Simulation summary

Within DD-RSH-CAM, Ge on Se's site in zinc-blende ZnSe (space group F-43m) is found to have a distance between Ge and its nearest neighbor Zn in the +2 charge state of 2.45 Å, a displacement of Ge from the lattice site in charge state +2 of 1.54 Å, a distance between Ge and its nearest neighbor Zn in the 0 charge state of 2.42 Å, a displacement of Ge from the lattice site in charge state 0 of 0.10 Å, a distance between Ge and its nearest neighbor Zn in the -1 charge state of 2.36 Å and a displacement of Ge from the lattice site in charge state -1 of 0.12 Å.
A Ge substitutional on Zn in sphalerite ZnTe was studied in DD-RSH-CAM, where its distance between Ge and its nearest neighbor Zn in the -2 charge state equals 2.44 Å and its displacement of Ge from the lattice site in charge state -2 equals 0.93 Å.